Computed values

CaTeO$_3$ [P2$_1$, no. 4], temperature: 300
functional: DFT-HSE06
lattice thermal conductivity along c at 300 K by the Boltzmann equation in HSE06: 1.13 W/(m K)

SbSiTe3 [R-3]
functional: r2SCAN+D3
net magnetic moment: 0.00 μB per atom

TiCo4Al3 [I4/mmm], (100) surface
functional: DFT-r2SCAN
surface energy: 2.31 J/m²

scheelite-type SrZnF$_4$
functional: DFT-r2SCAN
density: 4.41 g/cm³
energy above competing phases: 18 meV/atom
cohesive energy: 4.51 eV/atom

scheelite CaWO$_4$
functional: Boltzmann equation in r2SCAN
share of the lattice thermal conductivity that is tunnelling between modes at 300 K by the Boltzmann equation in r2SCAN: 12.76 %
ratio of the best direction's lattice thermal conductivity to the worst's at 300 K by the Boltzmann equation in r2SCAN: 1.11
lattice thermal conductivity in its worst direction at 300 K by the Boltzmann equation in r2SCAN: 2.64 W/(m K)
mean width of the phonons, as a share of their frequency, at 300 K by the Boltzmann equation in r2SCAN: 2.75 %
mean lattice thermal conductivity in r2SCAN at 300 K: 2.83 W/(m K)
expt.: thermal conductivity 4.6 W/(m K) (single crystal)

Gd$_4$Te$_7$ [P2, no. 3]
functional: r2SCAN+rVV10
net magnetic moment: 0.00 μB per atom

In$_3$VO$_6$ [R$\bar{3}$, no. 148]
functional: r2SCAN+U with independent particles and r2SCAN+U's gap
spread of the onset of absorption between polarisations: 0.31 eV
electronic permittivity by independent particles: 4.65
absorption coefficient at 589 nm: 0.54 per μm
limiting solar efficiency of a film 30 nm thick: 0.35 %

AgBSe$_2$ [C2, no. 5]
functional: r2SCAN+rVV10
formation energy: -0.13 eV per atom

ε-Ti$_2$N
functional: DFT-r2SCAN
density: 4.95 g/cm³
energy above competing phases: -53 meV/atom
cohesive energy: 6.17 eV/atom
states at Fermi level: 0.45 per eV per atom
expt.: density 4.91 g/cm³ (X-ray density)

MgZn$_2$Se$_3$ [Cc, no. 9]
functional: r2SCAN's bands fitted to HSE06's (with spin-orbit coupling)
band gap of the bands used, in HSE06 with spin-orbit coupling: 2.71 eV

Cu$_2$Al$_2$TeS$_3$ [C2, no. 5]
functional: DFT-r2SCAN
formation energy: -0.80 eV per atom

PbPtSe [P2$_1$3, no. 198]
functional: vdW-DF3-opt2
net magnetic moment: 0.00 μB per atom

Y3In4 [R-3]
functional: DFT-r2SCAN
net magnetic moment: 0.00 μB per atom

Zn$_2$TeS [I$\bar{4}$2d, no. 122], temperature: 300
functional: r2SCAN+rVV10
lattice thermal conductivity along c at 300 K by the Boltzmann equation in r2SCAN: 14.00 W/(m K)

Mg$_3$NiO$_4$ [Pm$\bar{3}$m, no. 221], temperature: 300, mass of: Ni, mass: 24.3
functional: Boltzmann equation in r2SCAN+U, with Ni's mass set to 24.3
remark: without scattering by spins
lattice thermal conductivity along b at 300 K by the Boltzmann equation in r2SCAN+U, with one element's mass changed: 58.98 W/(m K)
lattice thermal conductivity along c at 300 K by the Boltzmann equation in r2SCAN+U, with one element's mass changed: 58.98 W/(m K)

CrSiSe$_3$ [R$\bar{3}$, no. 148], temperature: 300
functional: Boltzmann equation in the hybrid HSE06+D3
remark: without scattering by spins
mean lattice thermal conductivity at 300 K by the Boltzmann equation in HSE06: 16.66 W/(m K)
lattice thermal conductivity in its worst direction at 300 K by the Boltzmann equation in HSE06: 3.26 W/(m K)
ratio of the best direction's lattice thermal conductivity to the worst's at 300 K by the Boltzmann equation in HSE06: 7.17

YRu$_2$SiC [Cmcm, no. 63], (111) surface plane
functional: DFT-r2SCAN
surface energy: 2.08 J/m²

Ag2CdSiTe3S [Cm]
functional: DFT-r2SCAN
lattice thermal conductivity along a at 300 K by the Boltzmann equation in r2SCAN: 0.79 W/(m K)
lattice thermal conductivity along b at 300 K by the Boltzmann equation in r2SCAN: 0.76 W/(m K)
lattice thermal conductivity along c at 300 K by the Boltzmann equation in r2SCAN: 0.76 W/(m K)
free path beyond which half of the heat is carried at 300 K by the Boltzmann equation in r2SCAN: 43.8 nm
mean lattice thermal conductivity with one isotope of each element at 300 K by the Boltzmann equation in r2SCAN: 0.75 W/(m K)
share of the heat-carrying phonons' scattering that is by four-phonon collisions at 300 K by the Boltzmann equation in r2SCAN: 23.1 %

Li$_7$TaO$_6$ [R3, no. 146]
functional: DD-RSH-CAM with spin-orbit coupling
theoretical band gap: 8.12 eV

BaMn(AsO$_4$)$_2$ [C2/m, no. 12]
functional: r2SCAN+U
largest atomic moment: 2.57 μB
magnetisation: 0.00 T
lead of parallel spins over the best other order: -6 meV per magnetic atom

TlYTe$_2$ [R$\bar{3}$m, no. 166]
functional: AMSET without the carriers' screening of phonons (r2SCAN's bands fitted to HSE06's, with spin-orbit coupling)
mobility of electrons at 900 K by AMSET: 6 cm²/(V s)
peak power factor with electrons at 900 K by AMSET: 16.8 μW/(cm K²)
Seebeck coefficient with 10¹⁹ electrons per cm³ at 900 K by AMSET: -524 μV/K
peak figure of merit with electrons at 900 K for an assumed lattice: 1.01
mobility of electrons at 900 K by AMSET along the second-best axis: 9 cm²/(V s)
rate at which polar phonons scatter electrons in the pure crystal at 900 K: 426.3 per ps

3R-NbS$_2$
functional: r2SCAN+rVV10
volume: 19.7 Å³ per atom

ZrSnTe$_4$ [Cmc2$_1$, no. 36]
functional: derived from AMSET without the carriers' screening of phonons (r2SCAN's bands fitted to HSE06's, with spin-orbit coupling), and from the phonons' Boltzmann equation (r2SCAN+rVV10)
peak figure of merit with holes at 600 K for the lattice scaled from 300 K: 0.334

In$_3$AlP$_4$ [I$\bar{4}$2m, no. 121]
functional: HSEsol
net magnetic moment: 0.00 μB per atom